Computed values

Crystal	Space group	Method	Magnetic moment per atom [μ_B/atom]
intermetallic Li$_6$MgSn$_2$	P$\bar{3}$m1	r2SCAN	0.00
magnesium sulfite	R$\bar{3}$	vdW-DF3-opt2	0.00
Nb4FeSi	P4/mcc	r2SCAN	0.00
FeSbOF$_6$	Cc	PBE+U	0.00
hafnium nickel ruthenium boride Hf$_3$Ni$_2$Ru$_3$B$_2$	Pbam	r2SCAN	0.00
intermetallic Ta$_2$NiBe$_2$	P4/mbm	LDA	0.00
barium copper telluride BaCuTe$_2$	P2$_1$/c	r2SCAN+rVV10	0.00
strontium hafnium nitride SrHfN$_2$	P4/nmm	r2SCAN	0.00
Mn₄AsBr₅	I4₁/a, tetragonal	r2SCAN+U+rVV10	0.00
stannite Cu$_2$HgSiTe$_4$	I$\bar{4}$2m	r2SCAN+rVV10	0.00
RuCrO₄	P2/c, monoclinic	PBE+U	0.00
MnNb2S4	C2	r2SCAN+rVV10	0.50
rubidium nickel chloride	P6$_3$/mmc	r2SCAN+U	0.00
manganese diiodide	P$\bar{3}$m1	r2SCAN+rVV10	0.00
rubidium lutetium chloride RbLuCl$_4$	Pbcn	r2SCAN+rVV10	0.00
Pd3As5Br21	P-1	r2SCAN+rVV10	0.00